r2SCAN predicts that a Zn atom (bonded to 4 O; to 5 O without the defect; 3.40 Å from the defect) at an O vacancy holding one H (charge -1; as H on metal; the missing O was bonded to 1 Ga and 3 Zn; nearest metals Zn at 1.8 Å, Zn at 1.9 Å, Ga at 2.3 Å, Zn at 2.4 Å and Zn at 3.3 Å) in gallium zinc oxide (amorphous, 1 Ga per 2 Zn) (remark: such values missed their lab check; a learned potential made the glass; metals trap two of the electrons, and in HSE06 such forms are almost never as stable as charge +1; includes a lasting rearrangement of the glass; the sign means little, as η is near 1) has a quadrupole coupling C_Q of ⁶⁷Zn of -26.1 MHz and a field-gradient asymmetry η of 0.99. LAK on r²SCAN geometries predicts that a Zn atom (bonded to 5 O at 1.95 to 2.42 Å) in amorphous oxide with a metal composition of In:Ga:Zn = 1:4:1 (pristine structure from quench run 6) (remark: such values missed their lab check; a learned potential made the glass) has a quadrupole coupling C_Q of ⁶⁷Zn of 20.8 MHz. HSE06 on r²SCAN geometries predicts that a Zn atom (bonded to 4 O; 3.87 Å from the defect) at interstitial H (charge -1; as a hydroxyl; nearest metals Zn at 2.3 Å, Zn at 2.3 Å, Zn at 2.4 Å, Zn at 2.4 Å and Zn at 2.5 Å) in gallium zinc oxide (amorphous, 1 Ga per 5 Zn) (remark: such values missed their lab check; a learned potential made the glass; it may ionize in a larger cell; metals trap two of the electrons, and in HSE06 such forms are almost never as stable as charge +1; includes a lasting rearrangement of the glass) has a quadrupole coupling C_Q of ⁶⁷Zn of 30.8 MHz. HSE06 on r²SCAN geometries gives a Zn atom (bonded to 4 O; 2.68 Å from the defect) at interstitial H (charge -1; as H on metal; nearest metals In at 1.8 Å, In at 1.9 Å, Zn at 2.7 Å, Zn at 3.0 Å and In at 3.2 Å) in amorphous oxide with a metal composition of In:Ga:Zn = 2:1:1 (remark: such values missed their lab check; a learned potential made the glass; usually not the lowest form at this charge) a quadrupole coupling C_Q of ⁶⁷Zn of -31.1 MHz.